Simulation summary

Formula  Symmetry  Case  Theory  Result
Hg2SeTe  R3m  -  Stillinger-Weber (force field)  VRH shear modulus G 16.03 GPa; E_VRH 43.12 GPa; elastic stiffness c11 69.62 GPa; elastic stiffness c12 35.93 GPa; elastic stiffness c13 33.35 GPa; elastic stiffness c33 72.67 GPa
tetragonal Zn2HgS2Te  No. 119  -  Stillinger-Weber (force field)  VRH shear modulus G 30.49 GPa; E_VRH 81.33 GPa; elastic stiffness c11 137.3 GPa; elastic stiffness c12 53.86 GPa; elastic stiffness c13 63.60 GPa; elastic stiffness c33 101.5 GPa
Sc2Rh4SnGe  P4/nmm  -  r2SCAN  VRH shear modulus G 76.06 GPa; E_VRH 199.7 GPa; elastic stiffness c11 257.1 GPa; elastic stiffness c12 133.1 GPa; elastic stiffness c13 145.6 GPa; elastic stiffness c33 236.9 GPa
InScSe2  C2/m  -  PET-MAD-S 1.6 (machine-learned potential)  VRH shear modulus G 20.72 GPa; E_VRH 52.60 GPa; maximum zone-centre vibrational frequency of the computational cell 267.4 cm^-1; ν (Hill average) 0.269; longitudinal wave speed cL in a polycrystal 3.601 km/s; polycrystalline shear wave velocity 2.024 km/s
orthorhombic Fe-Co-Ni compound FeCoNi4  No. 47  -  MEAM (force field)  VRH shear modulus G 84.88 GPa; E_VRH 221.3 GPa; ν (Hill average) 0.304; longitudinal wave speed cL in a polycrystal 5.899 km/s; polycrystalline shear wave velocity 3.132 km/s; Debye temperature (elastic) 466.0 K
Co4Pd  I4/mmm  -  MEAM (force field)  VRH shear modulus G 105.0 GPa; E_VRH 271.8 GPa; elastic stiffness c11 370.0 GPa; elastic stiffness c12 141.8 GPa; elastic stiffness c13 159.4 GPa; elastic stiffness c33 327.9 GPa
rhombohedral InGa3As3Bi  No. 160  -  MACE-MPA-0 (machine-learned potential)  VRH shear modulus G 13.96 GPa; E_VRH 37.74 GPa; elastic stiffness c11 60.09 GPa; elastic stiffness c12 27.78 GPa; elastic stiffness c13 32.30 GPa; elastic stiffness c33 81.49 GPa
orthorhombic KNa2AsO4  No. 23  in the unit cell of KAg2AsO4  PBEsol  VRH shear modulus G 21.83 GPa; E_VRH 55.59 GPa; ν (Hill average) 0.273; longitudinal wave speed cL in a polycrystal 4.783 km/s; polycrystalline shear wave velocity 2.672 km/s